{"formula": "SiCl2OH/Mo5Si3(110) (Si-terminated)", "xc": "rev-vdW-DF2", "remark": "this method missed its lab check", "formation energy w.r.t. H2O(g) + SiH4(g) + HCl(g) + H2(g) [eV]": -3.81}
{"formula": "interstitial F in non-crystalline In-Zn oxide of metal ratio In:Zn = 1:1", "case": "mean over 3 sites with 1 In + 1 Zn around the defect's anion, Fermi level at the conduction band minimum, against ½F2", "xc": "HSE06", "remark": "a learned potential made the glass; not checked against measurements", "formation energy at charge -1 [eV]": -2.82}
{"formula": "Al(C5H7O2)(CH3) adsorbed on Rh(100)", "case": "acac: acetylacetonate", "xc": "optB88-vdW//rev-vdW-DF2", "remark": "the same calculation in rev-vdW-DF2 missed its lab check", "E_f (vs. Al(s), CH4(g), H2O(g), H2(g)) [eV]": 1.10}
{"formula": "adsorbed Hf(HBr)N on Hf/N-terminated HfN(100)", "xc": "r²SCAN+rVV10//rev-vdW-DF2", "remark": "the same calculation in rev-vdW-DF2 missed its lab check", "E_f (vs. Hf(s), HBr(g), NH3(g), H2(g)) [eV]": -0.19}
{"formula": "NH adsorbed on Al/Ni-terminated NiAl(110) precovered with 5.3 Al(CH3) per nm²", "case": "0.94 nm² cell", "xc": "optB88-vdW//rev-vdW-DF2", "remark": "the same calculation in rev-vdW-DF2 missed its lab check on clean surfaces; an adsorbed state may be short-lived", "formation energy relative to NH3(g) and H2(g) [eV]": -0.06, "shift in adsorption energy vs. the clean surface (positive if weaker) [eV]": 0.36}
{"formula": "interstitial N near the interface of HfO2/SiO2 on Si(001) (model 2)", "case": "0.3 Å into the amorphous SiO2 from interface 3, the second interface of SiO2 with HfO2, bonded to 1 Hf + 1 O + 1 Si at charge 0, bonded to 1 O + 2 Si at charge -1, Fermi level at the VBM of Si, against N2 molecules", "xc": "r²SCAN", "remark": "one site in one model; its depth differs with its charge; not checked against measurements", "formation energy of the defect with charge q = -1 [eV]": 2.83}
{"formula": "an O vacancy near the interface of SiO2 on Si(111)", "case": "2.4 Å into the amorphous SiO2 from interface 1, at a site bonded to 2 Si, Fermi level at the VBM of Si, against O2 molecules", "xc": "r²SCAN", "remark": "one site in one model; the carrier is trapped on other atoms nearby; its rebonding leaves an atom further out short of a bond; not checked against measurements", "formation energy of the defect with charge q = +1 [eV]": 6.43}
{"formula": "CHCHCHCC adsorbed on Al-terminated Ni2Al3(10-11)", "xc": "r²SCAN+rVV10//rev-vdW-DF2", "remark": "the same calculation in rev-vdW-DF2 missed its lab check", "formation energy relative to CH4(g) and H2(g) [eV]": 6.02}
{"formula": "atomic H adsorbed on Al-terminated D023-ZrAl3(110)", "xc": "optB88-vdW//rev-vdW-DF2", "remark": "the same calculation in rev-vdW-DF2 missed its lab check", "formation energy with H2(g) as the reference state [eV]": -0.28}
{"formula": "V_Si near the interface of SiO2 on the polar faces of 4H-SiC, model 3", "case": "0.6 Å into the 4H-SiC from interface 1, the Si face, (0001), of 4H-SiC against SiO2, at a site bonded to 3 C + 1 O, Fermi level at the VBM of 4H-SiC, against Si", "xc": "HISS", "remark": "one site in one model; includes a wider rearrangement of the stack; not checked against measurements", "formation energy of the defect with charge q = -2 [eV]": 12.81, "formation energy of the defect with charge q = -3 [eV]": 16.23, "formation energy of the defect with charge q = -4 [eV]": 20.34}
{"formula": "adsorbed NH on Al/Ru-terminated RuAl(110)", "xc": "rev-vdW-DF2", "remark": "this method missed its lab check", "formation energy relative to NH3(g) and H2(g) [eV]": -0.56}
{"formula": "interstitially incorporated O close to where the HfO2/SiO2 stack meets a strained Si0.75Ge0.25(001) layer pseudomorphic to Si", "case": "0.0 Å into the Si0.75Ge0.25 from interface 1, the upper (001) face of Si0.75Ge0.25 against SiO2, bonded to 2 Si at charge 0, bonded to 2 Si at charge -2, Fermi level at the VBM of Si0.75Ge0.25, against O2 molecules", "xc": "r²SCAN", "remark": "one site in one model; its rebonding leaves an atom further out short of a bond; not converged with the cell's size; not checked against measurements", "formation energy of the defect with charge q = -1 [eV]": -1.40}
{"formula": "O vacancy near the interface of SiO2 on Si3N4 (model 2)", "case": "site in the amorphous SiO2 film, 1.3 Å off interface 1, CN = 2 (Si), electron chemical potential at the a-Si3N4 VBM, with respect to O2 molecules", "xc": "HSE06", "remark": "one site in one model; not checked against measurements", "formation energy of the defect with charge q = 0 [eV]": 5.87}
{"formula": "near-interfacial Zn_i defect in an a-Al2O3/a-InGa3Zn2O8 stack", "case": "4.7 Å into the amorphous InGa3Zn2O8 from interface 2, bonded to 5 O at charge +2, Fermi level at the VBM of amorphous InGa3Zn2O8, against hcp Zn", "xc": "HSE06", "remark": "one site in one model; includes a wider rearrangement of the stack; the defect moves or rebonds away from this site; not converged with the cell's size; a hybrid's energy for a metal is a doubtful reference; not checked against measurements", "formation energy of the defect with charge q = +2 [eV]": -5.63}
{"formula": "an interstitial N2 molecule in amorphous In-Ga-Zn oxide (In:Ga:Zn = 5:1:6)", "case": "at a site beside a void where it rests at charge 0 as an N2 molecule, with N bonded to no metal, and N bonded to no metal, Fermi level at the conduction band minimum, against N2 gas", "xc": "HISS", "remark": "a learned potential made the glass; not checked against measurements; without dispersion; one site in one model; includes a lasting rearrangement of the glass", "formation energy at charge 0 [eV]": 1.12}
{"formula": "O interstitial near the o-HfO2(100)/a-SiO2 interface", "case": "5.6 Å into the orthorhombic HfO2 from interface 2, bonded to 3 Hf + 1 O at charge 0, bonded to 3 Hf at charge -2, Fermi level at the VBM of orthorhombic HfO2, against O2 molecules", "xc": "HSE06", "remark": "one site in one model; not checked against measurements", "formation energy of the defect with charge q = 0 [eV]": 1.71, "formation energy of the defect with charge q = -1 [eV]": 4.61, "formation energy of the defect with charge q = -2 [eV]": 6.44}
{"formula": "SiH2CH3 on MnP-type RhSi(011) (axes b < a < c), Si termination, precovered with 8.8 Cl per nm²", "case": "1.58 nm² of surface per periodic cell", "xc": "RPBE//rev-vdW-DF2", "remark": "the same calculation in rev-vdW-DF2 missed its lab check on clean surfaces", "formation energy (gas-phase references: CH4, SiH4, H2) [eV]": 0.76, "shift in adsorption energy vs. the clean surface (positive if weaker) [eV]": 1.00}
{"formula": "SiH2CH3 adsorbed on (112)-oriented, Si-terminated tetragonal WSi2 after prior adsorption of 16.9 F atoms/nm²", "case": "1.24 nm² of surface per periodic cell", "xc": "r²SCAN+rVV10//rev-vdW-DF2", "remark": "the same calculation in rev-vdW-DF2 missed its lab check on clean surfaces; the surface itself rearranges; the layer rearranges into a lower form than its reference; the layer has a lower arrangement that the search missed; may include a further rebuilding of the surface", "formation energy (gas-phase references: CH4, SiH4, H2) [eV]": 0.50}
{"formula": "H/Ir(211) (EtCp precoverage 2.2 nm⁻²)", "case": "1.82 nm² of surface per periodic cell", "xc": "rev-vdW-DF2", "remark": "this method missed its lab check on clean surfaces", "formation energy with H2(g) as the reference state [eV]": -0.63}
{"formula": "hydrogen interstitial (H_i) in the vicinity of the monolayer WSe2/a-Al2O3 interface", "case": "3.3 Å into the amorphous Al2O3 from interface 2, bonded to 1 O at charge +1, bonded to 2 Al at charge -1, Fermi level at the VBM of monolayer WSe2, against H2 molecules", "xc": "HSE06+D3(BJ)", "remark": "one site in one model; not checked against measurements", "formation energy of the defect with charge q = -1 [eV]": 1.42}
{"formula": "Ga vacancy near the pseudomorphic Al0.25Ga0.75N/GaN(0001) interface", "case": "4.2 Å into the GaN from interface 2, the N face, (000-1), of GaN against Al0.25Ga0.75N, at a site bonded to 4 N, Fermi level at the VBM of GaN, against α-Ga", "xc": "HISS", "remark": "one site in one model; a broken-symmetry spin state; a hybrid's energy for a metal is a doubtful reference; not checked against measurements", "formation energy of the defect with charge q = +1 [eV]": 6.70}
{"formula": "c-C(CH3)CH2CH2CH2CH2 adsorbed on HfSi(210) with Si termination (cell axes b < c < a)", "xc": "rev-vdW-DF2", "remark": "this method missed its lab check", "formation energy relative to CH4(g) and H2(g) [eV]": 4.09}
{"formula": "self-trapped holes (a peroxide at charge +2) in amorphous Ga-Zn oxide (Ga:Zn = 1:1)", "case": "on atoms within a few Å of an O site at the top of the valence band, originally bonded to Ga at 1.85 Å, Zn at 1.92 Å, Zn at 2.04 Å, Fermi level at the conduction band minimum, against the perfect film", "xc": "HSE06 (relaxed in HSE06)", "remark": "a learned potential made the glass; not checked against measurements, and a related check on crystals missed; one site in one model; a lower form of another sort isn't counted", "formation energy at charge +1 [eV]": 2.58}
{"formula": "interstitial F in non-crystalline In-Ga oxide of metal ratio In:Ga = 3:1", "case": "site where it relaxes to a fluoride ion in the -1 charge state, F coordinated to Ga (1.98 Å) and In (2.24 Å), Fermi level at the CBM, relative to ½F2", "xc": "DD-PBE0", "remark": "a learned potential made the glass; not checked against measurements; one site in one model; includes a lasting rearrangement of the glass", "formation energy at charge -1 [eV]": -2.95}
{"formula": "C2 adsorbed on Al/Co-terminated CoAl(110) precovered with 14.3 Al per nm²", "case": "0.91 nm² cell", "xc": "rev-vdW-DF2", "remark": "this method missed its lab check on clean surfaces; an adsorbed state may be short-lived", "formation energy relative to CH4(g) and H2(g) [eV]": 3.80}
{"formula": "interstitial O in non-crystalline In-Zn oxide of metal ratio In:Zn = 2:1", "case": "at a site where it rests at charge 0 as a peroxide ion, with O bonded to In at 2.26 Å, In at 2.31 Å, In at 2.34 Å, and O bonded to In at 2.22 Å, In at 2.33 Å, Zn at 2.47 Å, Fermi level at the conduction band minimum, against ½O2", "xc": "HSE06", "remark": "a learned potential made the glass; not checked against measurements, and a related check on crystals missed; one site in one model; includes a lasting rearrangement of the glass", "formation energy at charge -2 [eV]": -0.77}
{"formula": "adsorbed CH3CH(CH2)O on Si/Ti-terminated Ti5Si3(0001)", "xc": "optB88-vdW//rev-vdW-DF2", "remark": "the same calculation in rev-vdW-DF2 missed its lab check; the program warned about an electronic state; some starts fell apart, so it may be short-lived", "formation energy (gas-phase references: CH4, H2O, H2) [eV]": -0.05}
{"formula": "dmap adsorbed on Al-terminated θ-CuAl2(001) precovered with 10.9 O per nm²", "case": "1.83 nm² cell, dmap: 1-dimethylamino-2-propoxide", "xc": "optB88-vdW//rev-vdW-DF2", "remark": "the same calculation in rev-vdW-DF2 missed its lab check on clean surfaces; the surface itself rearranges; the layer has a lower arrangement that the search missed", "formation energy w.r.t. CH4(g) + H2O(g) + NH3(g) + H2(g) [eV]": 1.12}
{"formula": "O vacancy near the interface of an amorphous Al2O3 layer on a MoS2 monolayer", "case": "molecular O2 reference state, Fermi level at Ev of the MoS2 monolayer, site bonded to 3 Al lying 4.4 Å into amorphous Al2O3 from interface 1", "xc": "HSE06+D3(BJ)", "remark": "one site in one model; not converged with the cell's size; not checked against measurements", "formation energy of the defect with charge q = +1 [eV]": 4.38, "formation energy of the defect with charge q = 0 [eV]": 6.79}
{"formula": "substitutional Mo on the Si site near the interface of amorphous SiO2 on monolayer MoS2", "case": "6.9 Å into the amorphous SiO2 from interface 2, at a site bonded to 4 O, Fermi level at the VBM of monolayer MoS2, against bcc Mo and Si", "xc": "HSE06+D3(BJ)", "remark": "one site in one model; a hybrid's energy for a metal is a doubtful reference; not checked against measurements", "formation energy of the defect with charge q = +1 [eV]": 4.59, "formation energy of the defect with charge q = 0 [eV]": 5.12}
{"formula": "Mo(NH3)P(PF3) on β-Mo2N(001) with both Mo and N atoms in the terminating layer", "xc": "RPBE//rev-vdW-DF2", "remark": "the same calculation in rev-vdW-DF2 missed its lab check; some starts fell apart, so it may be short-lived", "E_form (ref. Mo(s), HF(g), PH3(g), NH3(g), H2(g)) [eV]": -2.92}
{"formula": "H at an interstitial site of a-InGaSnZnO (In:Ga:Sn:Zn = 2:1:1:2)", "case": "mean over 3 sites with 1 neighbouring Ga, EF at the conduction-band minimum, referenced to ½H2", "xc": "HSE06", "remark": "a learned potential made the glass; not checked against measurements", "E_form at charge -1 (only hydride sites included at charge -1) [eV]": 1.41}